First-principles data

With HSE06 on r2SCAN geometries, we obtain for an O atom (bonded to 2 In and 1 Ga; 3.17 Å from the defect) at an O vacancy holding one H (charge +1; as H on metal; the missing O was bonded to 1 In and 2 Ga; nearest metals Ga at 1.6 Å, In at 2.2 Å, Ga at 2.8 Å, In at 3.4 Å and Ga at 3.6 Å) in amorphous In-Ga-O with In:Ga = 1:1 (remark: such values missed their lab check; a learned potential made the glass; includes a lasting rearrangement of the glass) a quadrupole coupling C_Q of ¹⁷O of 5.42 MHz. With HSE06 on r2SCAN geometries, we obtain for an O atom (bonded to 1 In, 1 Ga and 1 Zn; 2.92 Å from the defect) at interstitial H (charge -1; as H on metal; nearest metals Zn at 1.7 Å, Zn at 2.0 Å, In at 2.4 Å, In at 2.8 Å and Ga at 3.6 Å) in amorphous oxide with a metal composition of In:Ga:Zn = 2:3:1 (remark: such values missed their lab check; a learned potential made the glass; usually not the lowest form at this charge; includes a lasting rearrangement of the glass) a quadrupole coupling C_Q of ¹⁷O of 4.85 MHz. Calculations on an O atom (bonded to 3 In and 1 Zn at 1.96 to 2.39 Å) in amorphous oxide with a metal composition of In:Ga:Zn = 1:2:1 (quenched structure 8, no defects) with DFT (r2SCAN) (remark: such values missed their lab check; a learned potential made the glass; the sign means little, as η is near 1) yield a quadrupole coupling C_Q of ¹⁷O of -2.21 MHz and a field-gradient asymmetry η of 0.93. Calculations on an O atom (bonded to 1 In, 1 Ga and 2 Zn; 2.84 Å from the defect) at an O vacancy holding one H (charge +1; as H on metal; the missing O was bonded to 2 In, 1 Ga and 1 Zn; nearest metals Ga at 1.7 Å, In at 2.2 Å, In at 2.5 Å, Zn at 2.5 Å and Ga at 3.2 Å) in amorphous In-Ga-Zn oxide (In:Ga:Zn = 2:1:3) with HSE06 on r2SCAN geometries (remark: such values missed their lab check; a learned potential made the glass; the sign means little, as η is near 1) yield a quadrupole coupling C_Q of ¹⁷O of 2.14 MHz. With DFT (r2SCAN), we obtain for an O atom (bonded to 3 In at 2.09 to 2.21 Å) in amorphous In-Zn-O with In:Zn = 5:1 (quenched structure 7, no defects) (remark: such values missed their lab check; a learned potential made the glass) a quadrupole coupling C_Q of ¹⁷O of -2.18 MHz and a field-gradient asymmetry η of 0.86. Calculations on an O atom (bonded to 2 In, 1 Ga and 1 Zn at 1.90 to 2.27 Å) in amorphous oxide with a metal composition of In:Ga:Zn = 3:2:1 (quenched structure 3, no defects) with HSE06 on r2SCAN geometries (remark: such values missed their lab check; a learned potential made the glass; the sign means little, as η is near 1) yield a quadrupole coupling C_Q of ¹⁷O of -3.82 MHz. With DFT (r2SCAN), we obtain for an O atom (bonded to 4 Zn; 3.63 Å from the defect) at interstitial H (charge -1; as a hydroxyl; nearest metals Zn at 2.2 Å, Zn at 2.4 Å, Zn at 2.4 Å, Zn at 2.4 Å and Zn at 2.7 Å) in amorphous Ga-Zn-O with Ga:Zn = 1:2 (remark: such values missed their lab check; a learned potential made the glass; metals trap two of the electrons, and in HSE06 such forms are almost never as stable as charge +1; includes a lasting rearrangement of the glass) a quadrupole coupling C_Q of ¹⁷O of -2.08 MHz and a field-gradient asymmetry η of 0.79. Calculations on an O atom (bonded to 1 Ga and 3 Zn; 3.87 Å from the defect) at an O vacancy with one H 2.6 Å away (charge -1; as H on metal; the missing O was bonded to 1 Ga and 2 Zn; the metals nearest to the vacant site are Zn at 1.4 Å, Zn at 1.5 Å, Zn at 1.8 Å, Ga at 2.5 Å and Zn at 2.9 Å) in amorphous Ga-Zn-O with Ga:Zn = 1:5 with HSE06 on r2SCAN geometries (remark: such values missed their lab check; a learned potential made the glass; it may ionize in a larger cell; metals trap two of the electrons, and in HSE06 such forms are almost never as stable as charge +1) yield a quadrupole coupling C_Q of ¹⁷O of 3.01 MHz. With LAK on r2SCAN geometries, we obtain for an O atom (bonded to 1 In and 3 Zn; 3.79 Å from the defect) at interstitial H (charge -1; as a hydroxyl; nearest metals Zn at 2.5 Å, Zn at 2.5 Å, Zn at 2.5 Å, Zn at 2.6 Å and Zn at 3.1 Å) in amorphous In-Zn-O with In:Zn = 1:5 (remark: such values missed their lab check; a learned potential made the glass; it may ionize in a larger cell; metals trap two of the electrons, and in HSE06 such forms are almost never as stable as charge +1) a quadrupole coupling C_Q of ¹⁷O of -2.30 MHz. Calculations on an O atom (bonded to 3 Ga; 2.71 Å from the defect) at an O vacancy holding one H (charge +1; as H on metal; the missing O was bonded to 4 Ga; nearest metals Ga at 1.9 Å, Ga at 2.1 Å, Ga at 2.5 Å, Ga at 2.7 Å and Ga at 3.0 Å) in amorphous In-Ga-O with In:Ga = 1:5 with LAK on r2SCAN geometries (remark: such values missed their lab check; a learned potential made the glass; the structure isn't a minimum in HSE06; includes a lasting rearrangement of the glass) yield a quadrupole coupling C_Q of ¹⁷O of 6.82 MHz. Calculations on an O atom (bonded to 1 In and 2 Ga; 2.57 Å from the defect) at interstitial H (charge -1; as H on metal; nearest metals In at 1.8 Å, In at 2.0 Å, Ga at 2.7 Å, Ga at 2.9 Å and Ga at 3.0 Å) in amorphous In-Ga-O with In:Ga = 1:2 with DFT (r2SCAN) (remark: such values missed their lab check; a learned potential made the glass; usually not the lowest form at this charge; the sign means little, as η is near 1) yield a quadrupole coupling C_Q of ¹⁷O of -5.29 MHz and a field-gradient asymmetry η of 0.97. With HSE06 on r2SCAN geometries, we obtain for an O atom (bonded to 1 In and 2 Zn; 3.79 Å from the defect) at an O vacancy with one H 3.5 Å away (charge -1; as H on metal; the missing O was bonded to 1 In, 1 Ga and 1 Zn; the metals nearest to the vacant site are Zn at 1.7 Å, In at 1.9 Å, In at 2.4 Å, Zn at 3.3 Å and In at 3.4 Å) in amorphous oxide with a metal composition of In:Ga:Zn = 2:1:2 (remark: such values missed their lab check; a learned potential made the glass; it may ionize in a larger cell; metals trap two of the electrons, and in HSE06 such forms are almost never as stable as charge +1) a quadrupole coupling C_Q of ¹⁷O of 6.19 MHz. With HSE06 on r2SCAN geometries, we obtain for an O atom (bonded to 2 Ga and 1 Zn; 3.91 Å from the defect) at interstitial H (charge -1; as a hydroxyl; nearest metals Ga at 2.3 Å, Ga at 2.4 Å, Ga at 2.6 Å, Ga at 2.7 Å and Ga at 2.8 Å) in amorphous oxide with a metal composition of In:Ga:Zn = 1:4:1 (remark: such values missed their lab check; a learned potential made the glass; metals trap two of the electrons, and in HSE06 such forms are almost never as stable as charge +1; includes a lasting rearrangement of the glass) a quadrupole coupling C_Q of ¹⁷O of 5.72 MHz. With HSE06 on r2SCAN geometries, we obtain for an O atom (bonded to 3 In; 3.98 Å from the defect) at an O vacancy (charge 0; the missing O was bonded to 2 In and 2 Zn; nearest metals Zn at 1.5 Å, In at 1.9 Å, In at 2.3 Å, Zn at 2.3 Å and Zn at 3.5 Å) in amorphous In-Ga-Zn oxide (In:Ga:Zn = 3:1:1) (remark: such values missed their lab check; a learned potential made the glass; it may ionize in a larger cell) a quadrupole coupling C_Q of ¹⁷O of 5.87 MHz. With HSE06 on r2SCAN geometries, we obtain for an O atom (bonded to 1 In, 1 Ga and 2 Zn at 1.83 to 2.22 Å) in amorphous oxide with a metal composition of In:Ga:Zn = 1:3:2 (quenched structure 6, no defects) (remark: such values missed their lab check; a learned potential made the glass) a quadrupole coupling C_Q of ¹⁷O of -4.42 MHz. Calculations on an O atom (bonded to 4 In; 3.07 Å from the defect) at an O vacancy holding one H (charge +1; as H on metal; the missing O was bonded to 3 In and 1 Ga; nearest metals Ga at 1.9 Å, In at 2.3 Å, In at 2.5 Å, In at 2.8 Å and In at 3.5 Å) in amorphous In-Ga-Zn oxide (In:Ga:Zn = 10:1:1) with DFT (r2SCAN) (remark: such values missed their lab check; a learned potential made the glass) yield a quadrupole coupling C_Q of ¹⁷O of 1.85 MHz and a field-gradient asymmetry η of 0.32. Calculations on an O atom (bonded to 3 In at 2.08 to 2.15 Å) in glassy In2O3 (quenched structure 6, no defects) with HSE06 on r2SCAN geometries (remark: such values missed their lab check; a learned potential made the glass) yield a quadrupole coupling C_Q of ¹⁷O of 4.15 MHz. Calculations on an O atom (bonded to 2 Ga and 1 Zn; 3.25 Å from the defect) at interstitial H (charge +1; as a hydroxyl; nearest metals Ga at 2.3 Å, Ga at 2.3 Å, Zn at 2.4 Å, Ga at 2.7 Å and Zn at 3.0 Å) in amorphous Ga-Zn-O with Ga:Zn = 1:1 with LAK on r2SCAN geometries (remark: such values missed their lab check; a learned potential made the glass; includes a lasting rearrangement of the glass) yield a quadrupole coupling C_Q of ¹⁷O of 6.21 MHz. With HSE06 on r2SCAN geometries, we obtain for an O atom (bonded to 3 In and 1 Zn; 2.85 Å from the defect) at an O vacancy (charge +2; the missing O was bonded to 1 In and 3 Zn; nearest metals Zn at 2.3 Å, In at 2.3 Å, Zn at 2.6 Å, Zn at 2.7 Å and Zn at 2.7 Å) in amorphous In-Zn-O with In:Zn = 1:3 (remark: such values missed their lab check; a learned potential made the glass) a quadrupole coupling C_Q of ¹⁷O of 3.53 MHz. Calculations on an O atom (bonded to 3 In; 3.69 Å from the defect) at interstitial H (charge -1; as H on metal; nearest metals In at 1.8 Å, In at 2.7 Å, Zn at 2.9 Å, In at 2.9 Å and Zn at 3.5 Å) in amorphous In-Zn-O with In:Zn = 1:1 with DFT (r2SCAN) (remark: such values missed their lab check; a learned potential made the glass; the structure isn't a minimum in HSE06; usually not the lowest form at this charge) yield a quadrupole coupling C_Q of ¹⁷O of 5.72 MHz and a field-gradient asymmetry η of 0.36. With DFT (r2SCAN), we obtain for an O atom (bonded to 1 In, 1 Ga and 1 Zn at 1.84 to 2.16 Å) in amorphous In-Ga-Zn oxide (In:Ga:Zn = 1:3:6) (defect-free, quenched sample 7) (remark: such values missed their lab check; a learned potential made the glass) a quadrupole coupling C_Q of ¹⁷O of 5.14 MHz and a field-gradient asymmetry η of 0.62. With DFT (r2SCAN), we obtain for an O atom (bonded to 1 In and 2 Ga; 3.16 Å from the defect) at interstitial H (charge +1; as a hydroxyl; nearest metals In at 2.3 Å, In at 2.6 Å, In at 2.7 Å, In at 2.7 Å and Ga at 3.0 Å) in amorphous In-Ga oxide (In:Ga = 2:1) (remark: such values missed their lab check; a learned potential made the glass) a quadrupole coupling C_Q of ¹⁷O of -3.90 MHz and a field-gradient asymmetry η of 0.57. Calculations on an O atom (bonded to 2 In and 2 Zn at 1.94 to 2.34 Å) in amorphous In-Zn-O with In:Zn = 1:2 (quenched structure 6, no defects) with DFT (r2SCAN) (remark: such values missed their lab check; a learned potential made the glass) yield a quadrupole coupling C_Q of ¹⁷O of -2.10 MHz and a field-gradient asymmetry η of 0.65. With LAK on r2SCAN geometries, we obtain for an O atom (bonded to 4 In and 1 Zn; 3.38 Å from the defect) at interstitial H (charge +1; as a hydroxyl; nearest metals Zn at 2.4 Å, Zn at 2.5 Å, In at 2.6 Å, Zn at 2.6 Å and Zn at 3.0 Å) in amorphous In-Zn oxide (In:Zn = 2:1) (remark: such values missed their lab check; a learned potential made the glass; the sign means little, as η is near 1) a quadrupole coupling C_Q of ¹⁷O of -1.00 MHz. Calculations on an O atom (bonded to 2 Ga and 1 Zn; 2.73 Å from the defect) at interstitial H (charge -1; as H on metal; nearest metals Ga at 1.6 Å, Ga at 2.7 Å, Zn at 2.8 Å, Zn at 3.0 Å and Ga at 3.0 Å) in amorphous Ga-Zn oxide (Ga:Zn = 2:1) with LAK on r2SCAN geometries (remark: such values missed their lab check; a learned potential made the glass; usually not the lowest form at this charge; includes a lasting rearrangement of the glass) yield a quadrupole coupling C_Q of ¹⁷O of 4.55 MHz. With HSE06 on r2SCAN geometries, we obtain for an O atom (bonded to 2 In and 1 Ga; 2.80 Å from the defect) at an O vacancy holding one H (charge -1; as H on metal; the missing O was bonded to 2 In and 2 Ga; nearest metals Ga at 1.8 Å, In at 2.3 Å, In at 2.6 Å, Ga at 3.4 Å and Ga at 3.5 Å) in amorphous In-Ga-O with In:Ga = 3:1 (remark: such values missed their lab check; a learned potential made the glass; the structure isn't a minimum in HSE06; it may ionize in a larger cell; metals trap two of the electrons, and in HSE06 such forms are almost never as stable as charge +1; includes a lasting rearrangement of the glass) a quadrupole coupling C_Q of ¹⁷O of 5.31 MHz. With HSE06 on r2SCAN geometries, we obtain for an O atom (bonded to 2 In, 1 Ga and 1 Zn; 2.74 Å from the defect) at interstitial H (charge -1; as a hydroxyl; nearest metals Ga at 2.2 Å, Zn at 2.3 Å, In at 2.4 Å, In at 3.0 Å and In at 3.0 Å) in amorphous oxide with a metal composition of In:Ga:Zn = 2:1:1 (remark: such values missed their lab check; a learned potential made the glass; it may ionize in a larger cell; metals trap two of the electrons, and in HSE06 such forms are almost never as stable as charge +1) a quadrupole coupling C_Q of ¹⁷O of -3.59 MHz. With HSE06 on r2SCAN geometries, we obtain for an O atom (bonded to 1 In and 3 Zn; 3.99 Å from the defect) at an O vacancy holding one H (charge -1; as H on metal; the missing O was bonded to 2 In and 2 Zn; nearest metals In at 1.7 Å, Zn at 1.9 Å, In at 2.1 Å, Zn at 2.4 Å and Ga at 3.4 Å) in amorphous InGaZnO4 (cooled at 3 K/ps) (remark: such values missed their lab check; a learned potential made the glass; it may ionize in a larger cell; metals trap two of the electrons, and in HSE06 such forms are almost never as stable as charge +1) a quadrupole coupling C_Q of ¹⁷O of -2.59 MHz. With LAK on r2SCAN geometries, we obtain for an O atom (bonded to 2 In and 1 Ga; 3.10 Å from the defect) at an O vacancy (charge 0; the missing O was bonded to 3 In and 1 Zn; nearest metals In at 1.9 Å, In at 2.2 Å, Zn at 2.5 Å, In at 2.6 Å and Ga at 3.2 Å) in amorphous oxide with a metal composition of In:Ga:Zn = 4:1:1 (remark: such values missed their lab check; a learned potential made the glass) a quadrupole coupling C_Q of ¹⁷O of 3.54 MHz. With DFT (r2SCAN), we obtain for an O atom (bonded to 1 Ga and 3 Zn at 1.79 to 2.43 Å) in amorphous In-Ga-Zn oxide (In:Ga:Zn = 1:1:4) (defect-free, quenched sample 5) (remark: such values missed their lab check; a learned potential made the glass) a quadrupole coupling C_Q of ¹⁷O of 3.70 MHz and a field-gradient asymmetry η of 0.56. Calculations on an O atom (bonded to 2 Ga and 1 Zn; 3.39 Å from the defect) at an O vacancy (charge 0; the missing O was bonded to 3 Ga; nearest metals Ga at 1.5 Å, Ga at 1.7 Å, Ga at 2.4 Å, Ga at 3.1 Å and Ga at 3.4 Å) in amorphous Ga-Zn-O with Ga:Zn = 5:1 with DFT (r2SCAN) (remark: such values missed their lab check; a learned potential made the glass) yield a quadrupole coupling C_Q of ¹⁷O of 5.07 MHz and a field-gradient asymmetry η of 0.62. Calculations on an O atom (bonded to 4 In; 2.52 Å from the defect) at an O vacancy holding one H (charge -1; as H on metal; the missing O was bonded to 3 In and 1 Ga; nearest metals In at 2.0 Å, Ga at 2.1 Å, In at 2.2 Å, In at 2.2 Å and Zn at 3.3 Å) in amorphous oxide with a metal composition of In:Ga:Zn = 3:1:2 with DFT (r2SCAN) (remark: such values missed their lab check; a learned potential made the glass; it may ionize in a larger cell; metals trap two of the electrons, and in HSE06 such forms are almost never as stable as charge +1) yield a quadrupole coupling C_Q of ¹⁷O of 4.57 MHz and a field-gradient asymmetry η of 0.29.